DFT results

[r²SCAN] germanium (Ge), nearest-neighbor N_Ge–O_i pair, total magnetic moment 0 μB for q = +1 and 1 μB for q = 0 (remark: depends on the cell's size; this method missed its lab check): transition level above valence band (+1/0) = 0.04 eV, transition level below conduction band (+1/0) = 0.40 eV
[HSEsol] monoclinic hafnium oxide (P21/c), nearest-neighbor Ta_Hf–Y_Hf pair, lowest-energy configuration for each charge state (remark: its two charges lie on unlike sites or axes; not checked against measurements): transition level above valence band (0/-1) = 4.84 eV, pressure coefficient of the transition level's height above the valence band (0/-1) = 22 meV/GPa, pressure coefficient of the transition level's depth below the conduction band (0/-1) = -11 meV/GPa
[DD-r2SCAN] ZnTe (F-43m), vacancy of Te, net spin 1 μB at charge +1 and 0 μB at charge 0 (remark: one charge is never the lowest (negative U)): transition level above valence band (+1/0) = 0.70 eV, transition level below conduction band (+1/0) = 1.79 eV
[DD-RSH-CAM] orthorhombic MgZnO2 (Pmc21), Co_Zn, chemically ordered alloy (remark: less sure for a partly filled d or f shell; a charge may not be stable; the host's gap may be too wide; this method missed its lab check): transition level above valence band (+2/+1) = 0.05 eV, transition level below conduction band (+2/+1) = 5.68 eV
[HSE] cubic Mg3CdTe4 (P-43m), Au_Mg, chemically ordered alloy (remark: spin-orbit coupling matters here, and is left out; less sure for a partly filled d or f shell; the host's gap may be too narrow): transition level above valence band (+1/0) = 0.24 eV, transition level below conduction band (+1/0) = 2.51 eV, transition level above valence band (0/-1) = 0.82 eV, transition level below conduction band (0/-1) = 1.93 eV
[r²SCAN] wurtzite ZnO (P63mc), P on O's site, net spin 1 μB at charge 0 and 0 μB at charge -1 (remark: this method missed its lab check): transition level above valence band (0/-1) = 0.99 eV, transition level below conduction band (0/-1) = 0.27 eV [experiment: ZnO (P63mc): defect level above the valence band = 130 meV, or 0.13 eV (for P, acceptor, P on O site), defect level above the valence band = 130 meV (for P, acceptor, O site)]
[r²SCAN] indium phosphide (InP), Ag_In, total magnetic moment 2 μB for q = 0 and 1 μB for q = -1 (remark: this method missed its lab check): transition level above valence band (0/-1) = 0.25 eV, transition level below conduction band (0/-1) = 0.78 eV
[HSE] 4H-SiC (P63mc), Mg on Si's site next to P on C's site, in its lowest form at each charge (remark: the spin is unsure; not checked against measurements): transition level above valence band (+1/0) = 0.50 eV, pressure coefficient of the transition level's height above the valence band (+1/0) = 3 meV/GPa, pressure coefficient of the transition level's depth below the conduction band (+1/0) = 0 meV/GPa
[HISS] gallium nitride (GaN), nearest-neighbor P_N–F_i pair, total magnetic moment 1 μB for q = 0 and 0 μB for q = -1 (remark: one charge is never the lowest (negative U); this method missed its lab check): transition level above valence band (0/-1) = 1.48 eV, transition level below conduction band (0/-1) = 2.58 eV
[r2SCAN+rVV10 on r2SCAN geometries] interstitial Ni in amorphous GeSe, average of the lowest-energy sites of the cells (remark: not checked against measurements; a learned potential made the glass; charge or spin leaves the guest in some cells; inside a band): transition level above valence band (+3/+2) = -0.22 eV
[HISS] α-alumina (R-3c), nearest-neighbor F_O–H_i pair, total magnetic moment 1 μB for q = +1 and 0 μB for q = 0 (remark: one charge is never the lowest (negative U); this method missed its lab check): transition level above valence band (+1/0) = 4.64 eV, transition level below conduction band (+1/0) = 4.81 eV
[HSE] bixbyite In2O3 (Ia-3), Zn on In's site next to Zr on In's site, in its lowest form at each charge (remark: its two charges lie on unlike sites or axes; not checked against measurements): transition level above valence band (+1/0) = 0.50 eV, pressure coefficient of the transition level's height above the valence band (+1/0) = -10 meV/GPa, pressure coefficient of the transition level's depth below the conduction band (+1/0) = 47 meV/GPa